Calculated properties

r2SCAN on r2SCAN+rVV10 geometries gives an O atom (bonded to C) of intact adsorbed CO on amorphous HfO2 with 6.7 OH groups/nm² (at a coverage of 0.84/nm²) (remark: one small patch, and a learned potential made the glass) a Bader charge of O (ground state) of -1.15 e.
r2SCAN+rVV10//rev-vdW-DF2 gives the dissociation of adsorbed SiI3CH3 into adsorbed CH3 and SiI3 on the Si-terminated (112) surface of tetragonal WSi2 (remark: the same calculation in rev-vdW-DF2 missed its lab check; only an estimate, as no saddle converged) an activation barrier from the adsorbed reactant of 1.50 eV and an energy of the transition state relative to the gas-phase reactant of 0.71 eV.
HSE06 on r2SCAN geometries gives an In atom (bonded to 5 O; 3.88 Å from the defect) at interstitial H (charge -1; as H on metal; nearest metals Ga at 1.6 Å, Zn at 1.8 Å, Ga at 2.9 Å, In at 3.0 Å and Ga at 3.2 Å) in InGaZnO4 (amorphous) (remark: such values missed their lab check, which had only other elements; a learned potential made the glass; usually not the lowest form at this charge) a quadrupole coupling C_Q of ¹¹⁵In of 283 MHz.
GGA-PBEsol gives polar orthorhombic (Pca21) ZrO2 with Nb on 3.12% of the cation sites and N on 1.56% of the anion sites (stress-free, one quasi-random Zr31NbO63N cell, single domain, axis 1 the long one and 3 along the polarization as counted from fluorite) (remark: not checked against measurements) an elastic constant C11 of 362 GPa, an elastic constant C22 of 375 GPa, an elastic constant C33 of 367 GPa, an elastic constant C23 of 126 GPa, an elastic constant C13 of 111 GPa and an elastic constant C12 of 142 GPa.
rev-vdW-DF2//r2SCAN+rVV10 gives the reaction NH2* → NH* + H* (ligand's decomposition on a metal; following NH3 → NH2* + H) on Ru(0001) clean surface (slab model with a 1.01 nm² lateral cell) an activation barrier of 0.67 eV and a reverse barrier of 1.30 eV.
transition-state theory on HSE06-D3(BJ)//r2SCAN+rVV10 predicts that the reaction [C2H3O2]* + Hf(NEtMe)4 → NEtMe* + [C2H3O2]Hf(NEtMe)3 (Hf(NEtMe)4 = tetrakis(ethylmethylamido)hafnium) at a full inhibitor layer of acetic acid (bound by AcOH + OH* → C2H3O2* + H2O; 3.4 per nm²) on amorphous SiO2 with 4.1 OH per nm² (1.45 nm² cell, gas at 10 Pa) (remark: not checked against measurements; an unconfirmed saddle; one patch of a glass that a learned potential made; the slab has a lower form; with estimated vibrations) has a log10 of the rate constant of the reaction from the adsorbed state in s⁻¹ (250 °C) of 4.6.
HSE06 ΔSCF on r2SCAN geometries predicts that an Al_N center in AlN (aluminium nitride) (charge +2, atom: Al with 2 N at 2.08 to 2.18 Å and 4 Al at 2.25 to 2.69 Å, part of the defect) (remark: such values missed their lab check, which had only other elements) has a core-level Al 2p binding-energy shift (relative to the perfect crystal) of 0.38 eV.
transition-state theory on r2SCAN+rVV10 predicts that the reaction CH3* + H* → CH4(g) (recombinative desorption) at two neighbouring rebonded atoms at a step's foot (Si-CH3 and Si-H) on otherwise hydrogen-covered silicon (001)-(2×1) surface with SB steps in the rebonded configuration (slab model with a 4.73 nm² lateral cell) (remark: this method missed its lab check on barriers; a state with two lone dangling bonds may have a lower, spin-polarized form) has a log10 of the rate constant of crossing the barrier in s⁻¹ (400 °C) of -9.2, a log10 of the rate constant of crossing the barrier in s⁻¹ (600 °C) of -4.0, a log10 of the rate constant of crossing the barrier in s⁻¹ (800 °C) of -0.8 and a log10 of the rate constant of crossing the barrier in s⁻¹ (1000 °C) of 1.5.
PBE0-D3(BJ) predicts that gaseous RhBr (remark: spin-orbit coupling is treated only roughly) has a Rh-Br distance (centre to ligand) of 2.385 Å, an intrinsic atomic orbital charge on the central Rh of 0.51 e and a Bader charge on the central Rh of 0.49 e.
transition-state theory on rev-vdW-DF2//r2SCAN+rVV10 (no better than guessing on published processes) predicts that the initial uptake of HfI4 after the inhibitor 3-hexyne (100 Pa; a full layer wherever it stays) on clean Cu(111) compared with amorphous HfO2 with an OH density of 6.7 nm⁻² (partial pressure of the precursor: 10 Pa) (remark: this method missed its lab check on sticking probabilities; first steps on ideal surfaces, not a film's selectivity; one patch of a glass that a learned potential made; this approach missed its lab check on selectivity; uptake on Cu(111) is rough; uptake on HfO2 may be too high) has a log10 of the uptake rate on Cu(111) over that on HfO2 (150 °C) of 0.0 and a log10 of the uptake rate on Cu(111) over that on HfO2 (350 °C) of -0.9.
LDA gives wurtzite Al0.67Sc0.33N with Ca on 4.17% of the cation sites and Si on 4.17% of the cation sites (stress-free, one quasi-random Al28Sc16Si2Ca2N48 cell) a longitudinal sound speed along c at open circuit of 8.45 km/s.
RPBE + defect scattering theory predicts that a Vac_Y center in YAl3 (space group P63/mmc) (remark: not checked against measurements) has a residual resistivity in the dilute limit (averaged over directions) of 30.3 μΩ cm per at.%.
r²SCAN gives the (C_i + Ti_Si) complex in 4H-carborundum (space group P63mc) (4H polytype, charge +2, Cs symmetry, local vibrational mode: the 2nd highest of 2, mainly a stretch of Si-C, in a phonon gap) (remark: its lab check passed, but had no case like this) an isotope shift of the harmonic wavenumber (¹³C in place of ¹²C at the defect's C) of -8.5 cm-1 and an isotope shift of the harmonic wavenumber (³⁰Si in place of ²⁸Si at a Si 1.88 Å from the defect's C) of -4.4 cm-1.
HSE predicts that an As_O center in monoclinic zirconium(IV) oxide (space group P21/c) (net charge 0, electron spin 1/2, host O site with 3 bonds to Zr averaging 2.09 Å, symmetry close to C1) (remark: this charge is never the stable one) has a net spin on all the As atoms of 0.56 electrons, a net spin on all the O atoms of 0.31 electrons and a net spin on all the Zr atoms of 0.12 electrons.
rev-vdW-DF2//r2SCAN+rVV10 gives the reaction N-H* + MoCl5 → N-MoCl4* + HCl at a full inhibitor layer of benzoic acid (bound by PhCOOH + NH2* → C7H5O2* + NH3; 4.3 per nm²) on amorphous Si3N4 with 4.3 NH2 and 4.3 NH per nm² (1.16 nm² cell) (remark: not checked against measurements; its edge-sharing tetrahedra may be unusually reactive; one patch of a glass that a learned potential made; the by-product is still bonded; the slab has a lower form) a reaction energy (from the separated reactants to an intermediate that still holds the by-product) of 1.77 eV.
ωB97X-D3(BJ) gives gaseous InMe2(dmae) (name: (2-dimethylaminoethoxo)dimethylindium) a Hirshfeld charge on the In atom of 0.55 e, a Hirshfeld charge on each methyl ligand of -0.20 e and a Hirshfeld charge on the 2-dimethylaminoethoxo ligand of -0.15 e.
r2SCAN + transition-state theory with a kT/h prefactor gives an O vacancy near the interface of orthorhombic Hf0.5Zr0.5O2(100) on amorphous Al2O3 (0.7 Å into the amorphous Al2O3 from interface 1, total charge +2, reaction: H in the O vacancy + H on a nearby anion → the vacancy + H2) (remark: one path at one site in one model; the reactants have a lower arrangement; not checked against measurements) a log10 of the zero-point-corrected forward rate per second (at 125 °C) of 8.2 and a log10 of the zero-point-corrected forward rate per second (at 400 °C) of 10.4.
HSE gives interstitial H near the interface of amorphous HfO2 on amorphous SiO2 (0.5 Å into the amorphous SiO2 from interface 2, bonded to 1 O at charge +1, bonded to 1 Si at charge -1) (remark: one site in one model; shallow levels aren't counted) a stable charge with the Fermi level at the VBM of amorphous HfO2 of 1 e and a stable charge with the Fermi level at the CBM of amorphous HfO2 of -1 e.
detailed balance with unit sticking on RPBE//rev-vdW-DF2 gives the cyclic fragment cyclo[CH(SiCl3)CHCHCHCH] on Ni-terminated δ-Ni2Si(100), indexed with b < a < c (remark: the same calculation in rev-vdW-DF2 missed its lab check on binding energies) a log10 of the desorption rate constant in s⁻¹ (200 °C) of 10.8, a log10 of the desorption rate constant in s⁻¹ (300 °C) of 12.2 and a log10 of the desorption rate constant in s⁻¹ (400 °C) of 13.1.
harmonic transition-state theory on RPBE//rev-vdW-DF2 gives the reaction cyclo[C(CC)CCHCHCHCH]* → cyclo[CCCHCHCHCH]* + C2* on Mo(111) a log10 of the forward rate constant in s⁻¹ (200 °C) of 5.4, a log10 of the forward rate constant in s⁻¹ (300 °C) of 6.7, a log10 of the forward rate constant in s⁻¹ (400 °C) of 7.7 and a log10 of the backward rate constant in s⁻¹ (300 °C, per site at unit coverages) of 1.9.
r2SCAN+rVV10 gives O-deficient, Ni-doped monoclinic HfO2 (P21/c), 3.12% of cation sites holding Ni and 1.56% of O sites empty for charge neutrality (fully relaxed, single Hf31NiO63 SQS) (remark: not checked against measurements) an energy relative to the polar Pca21 phase of -39.2 meV per formula unit.
r²SCAN gives Ni substituting for Al at the Σ5 (310)[001] symmetric tilt grain boundary in RuAl with the CsCl structure (Al-site substitution at the site of greatest compression, GB area per solute 0.84 nm²) (remark: not checked against measurements) a segregation energy from a substitutional site in bulk RuAl (negative if bound) of 0.12 eV.
PBE0-D3(BJ)/SMD//B3LYP-D4 predicts that Si-N cleavage by F⁻(aq) + NH4⁺(aq) in Si(NH2)3-N(SiH3)2 (SiN cluster model) (associative reaction path, 1 M etchant as a preformed complex, 3 added explicit waters) (remark: this method missed its lab check; the change with temperature is unreliable; probably overstates the barrier, as another protonated group would leave first; ωB97M-V's Si-N barriers are far below those from measured etch rates) has a log10 of the Eyring rate per bond in s⁻¹ (80 °C, 1 mol/L of preassociated etchant) of 2.7.
RPBE on rescaled r2SCAN geometries gives O_i migration in Al3Ni2 (space group P-3m1) (remark: not checked against measurements; a lower path may have been missed; reaching this path from the most stable site may cost more) a migration barrier for diffusion within the (001) plane (without zero-point energy) of 0.76 eV and a migration barrier for diffusion within the (001) plane (with zero-point energy from r2SCAN) of 0.75 eV.